the reactant complex of the gas-phase ligand exchange SiH2I2 + AlCl3 → SiHClI2 + AlHCl2, singlet by PW6B95-D3(BJ)//ωB97X-D3(BJ) (remark: not checked against measurements) → enthalpy relative to the separated reactants at 298 K -50.3 kJ/mol